{"formula": "amorphous SiO2 with 4.1 OH per nm²", "case": "etch step (*O)2Si(OH)2 + H3PO4(g) → (*O)Si(OH)2(OPO(OH)2) + *OH (H3PO4 breaking the Si-O back bond; once the site has reacted with 1 H2O), at the Si that starts bonded to O at 1.61, O at 1.63, O at 1.63 and O at 1.63 Å, whose 1.63 Å bond breaks, 1.45 nm² cell", "xc": "r²SCAN+rVV10", "remark": "one patch of a glass that a learned potential made; one site of one small amorphous model; the surface is metastable, as it has a lower form; charges from the smooth valence density", "Bader charge of the reacting Si atom at the transition state [e]": 3.25, "Bader charge of the reacting H atom at the transition state [e]": 0.68}